crystal, space group, case, theory, result
Sr2Ru4Ge2AsP, Amm2, -, AM05, atomic volume 18 Å³ per atom
La3Tl3S3TeSe2, Cm, "[100], [010] shear strain component = +1.8%", r²SCAN, energy relative to the unstrained structure 0.751 meV atom⁻¹; stress in shear 0.418 GPa